Task: estimate the r2SCAN result for hcp Mg [P63/mmc] (remark: doubtful).
Answer: electronic DOS in a window of about ±0.2 eV centered on the Fermi energy 0.338 states/eV per atom

Task: estimate the r2SCAN+SOC result for Sn4C2TeSe [P-6m2] (at 9 GPa) (remark: doubtful).
Answer: electronic DOS in a window of about ±0.2 eV centered on the Fermi energy 0.348 states/eV per atom

Task: estimate the HSE06 result for Ni2Fe2Mn3 [#44] (P = 10 GPa).
Answer: electronic DOS in a window of about ±0.2 eV centered on the Fermi energy 0.260 states/eV per atom, spin polarisation near the Fermi level -25.66 % and largest atomic spin magnetic moment 3.653 Bohr magnetons

Q: What does HSE06 give for Hf4O [#221]?
A: The electronic DOS in a window of about ±0.2 eV centered on the Fermi energy is 0.440 states/eV per atom.

Q: What does PBEsol give for Sn2Cu2AuNi3 [#38]?
A: The electronic DOS in a window of about ±0.2 eV centered on the Fermi energy is 0.554 states/eV per atom.

Task: estimate the optPBE-vdW result for L12 Ni3Pt [#221] (uniaxially strained by +3% along [110]).
Answer: electronic DOS in a window of about ±0.2 eV centered on the Fermi energy 1.683 states/eV per atom, mean magnitude of the group velocity on the Fermi surface 2.399 10⁵ m/s, spin polarisation near the Fermi level -66.80 %, largest atomic spin magnetic moment 0.712 Bohr magnetons, energy difference ΔE with respect to the unstrained lattice 6.871 meV atom⁻¹ and applied uniaxial stress (σ > 0 for tension) 5.574 GPa

Q: What does PBEsol give for Ga3Ru4Mg [#166] (fixed MgCo4Ga3 cell)?
A: The electronic DOS in a window of about ±0.2 eV centered on the Fermi energy is 0.819 states/eV per atom.

Task: estimate the PBEsol result for NpRu2Ge2 [I4/mmm].
Answer: electronic DOS in a window of about ±0.2 eV centered on the Fermi energy 2.220 states/eV per atom, spin polarisation near the Fermi level 78.66 % and largest atomic spin magnetic moment 3.547 Bohr magnetons

Q: What does OFR2 give for Ni2Ru3Mo [#38]?
A: The electronic DOS in a window of about ±0.2 eV centered on the Fermi energy is 1.047 states/eV per atom.

Task: estimate the WC result for BiTiZr2 [#63] (uniaxially strained by -1.5% along [001]).
Answer: electronic DOS in a window of about ±0.2 eV centered on the Fermi energy 1.089 states/eV per atom

Task: estimate the PBEsol result for Hf3V2C4N [R3m].
Answer: electronic DOS in a window of about ±0.2 eV centered on the Fermi energy 0.315 states/eV per atom

Q: What does r2SCAN+rVV10+SOC give for Zn4AuBa5 [#123] (uniaxially strained by -0.75% along [100])?
A: The electronic DOS in a window of about ±0.2 eV centered on the Fermi energy is 0.841 states/eV per atom.

Task: estimate the vdW-DF-cx result for Ni4Co2AuIn3 [Pm].
Answer: electronic DOS in a window of about ±0.2 eV centered on the Fermi energy 1.133 states/eV per atom, spin polarisation near the Fermi level -55.37 % and largest atomic spin magnetic moment 1.774 Bohr magnetons

Task: estimate the LDA result for ZnNb5 [#123] (fixed Zr5Zn cell) (remark: doubtful: a control may not isolate what it is meant to, or may not be quite as described).
Answer: electronic DOS in a window of about ±0.2 eV centered on the Fermi energy 1.477 states/eV per atom

Q: What does r2SCAN give for Hf4C2AsSe [#187] (biaxial ε_∥ = -1.5%, (0001) plane)?
A: The electronic DOS in a window of about ±0.2 eV centered on the Fermi energy is 0.288 states/eV per atom, the energy difference ΔE with respect to the unstrained lattice is 7.647 meV atom⁻¹ and the mean in-plane normal stress in the tension-positive convention is -5.148 GPa.

Q: What does HSE06 give for Ir5Ni [Cmmm] (on the lattice of Co5Ni)?
A: The electronic DOS in a window of about ±0.2 eV centered on the Fermi energy is 0.670 states/eV per atom.

Q: What does PBEsol give for Sn2AuSr [#63] (uniaxially strained by +2% along [100])?
A: The electronic DOS in a window of about ±0.2 eV centered on the Fermi energy is 0.344 states/eV per atom, the energy difference ΔE with respect to the unstrained lattice is 1.160 meV atom⁻¹ and the applied uniaxial stress (σ > 0 for tension) is 0.798 GPa.

Task: estimate the HSEsol result for BiNiNO [#129] (P = 12 GPa).
Answer: electronic DOS in a window of about ±0.2 eV centered on the Fermi energy 0.126 states/eV per atom

Task: estimate the SOGGA result for Al3Co2W3 [#189].
Answer: electronic DOS in a window of about ±0.2 eV centered on the Fermi energy 0.638 states/eV per atom

Q: What does HSE06 give for HfTi2B4 [Immm]?
A: The electronic DOS in a window of about ±0.2 eV centered on the Fermi energy is 0.217 states/eV per atom, the arithmetic mean of the Voigt and Reuss shear moduli is 235.1 GPa, the E_Hill is 531.8 GPa, the Poisson's ratio (Hill) is 0.131, the longitudinal wave velocity of the polycrystalline aggregate is 8.673 km s⁻¹ and the polycrystalline shear wave velocity is 5.652 km s⁻¹.

Q: What does rSCAN give for IrB2 [#59]?
A: The electronic DOS in a window of about ±0.2 eV centered on the Fermi energy is 0.261 states/eV per atom.

Task: estimate the LAK result for In5N3As2 [#139] (P = 12 GPa).
Answer: electronic DOS in a window of about ±0.2 eV centered on the Fermi energy 0.172 states/eV per atom

Q: What does HSE06 give for Zn4Pd3CuBa2 [#21] (uniaxial [100] strain of +2%, laterally clamped)?
A: The electronic DOS in a window of about ±0.2 eV centered on the Fermi energy is 0.368 states/eV per atom, the energy difference ΔE with respect to the unstrained lattice is 1.739 meV atom⁻¹ and the applied uniaxial stress (σ > 0 for tension) is 1.251 GPa.

Q: What does OFR2 give for rutile WO2 [P42/mnm] (at 4.5 GPa)?
A: The electronic DOS in a window of about ±0.2 eV centered on the Fermi energy is 0.289 states/eV per atom.

Q: What does WC give for AlPd2Y [#194] (biaxial ε_∥ = +2%, (0001) plane)?
A: The electronic DOS in a window of about ±0.2 eV centered on the Fermi energy is 0.564 states/eV per atom.

Task: estimate the HSE06 result for Co7Ru [#187] (remark: doubtful: the run may have ended in a false, metastable or unconverged electronic or spin state).
Answer: electronic DOS in a window of about ±0.2 eV centered on the Fermi energy 0.284 states/eV per atom, spin polarisation near the Fermi level -23.77 % and largest atomic spin magnetic moment 2.184 Bohr magnetons

Task: estimate the HSE03 result for Pt4ScCa3 [#123] (remark: doubtful).
Answer: electronic DOS in a window of about ±0.2 eV centered on the Fermi energy 0.384 states/eV per atom

Task: estimate the r2SCAN+D3(BJ) result for Nb3Te2 [#139].
Answer: electronic DOS in a window of about ±0.2 eV centered on the Fermi energy 0.458 states/eV per atom

Q: What does HSE06 give for TiB [#62]?
A: The electronic DOS in a window of about ±0.2 eV centered on the Fermi energy is 0.336 states/eV per atom.

Task: estimate the r2SCAN result for CoNi2Ge [P4/mmm].
Answer: electronic DOS in a window of about ±0.2 eV centered on the Fermi energy 0.449 states/eV per atom, mean magnitude of the group velocity on the Fermi surface 2.223 10⁵ m/s, spin polarisation near the Fermi level -58.70 % and largest atomic spin magnetic moment 0.972 Bohr magnetons

Q: What does MGGAC give for Bi2RuZr3Hf3 [#189]?
A: The electronic DOS in a window of about ±0.2 eV centered on the Fermi energy is 0.843 states/eV per atom.

Q: What does LDA give for Mn4ScLuC4 [#22]?
A: The electronic DOS in a window of about ±0.2 eV centered on the Fermi energy is 0.751 states/eV per atom.